Calculated properties

[G0W0 from r²SCAN (with r²SCAN's spin-orbit coupling added)] SrSiO3 in P-1: calculated minimum direct band gap (G0W0+SOC) = 7.63 eV, calculated difference between the direct and fundamental band gaps (G0W0+SOC) = 0.00 eV
[G0W0 from r²SCAN (with r²SCAN's spin-orbit coupling added)] Al1 As1: calculated minimum direct band gap (G0W0+SOC) = 3.17 eV, calculated difference between the direct and fundamental band gaps (G0W0+SOC) = 0.83 eV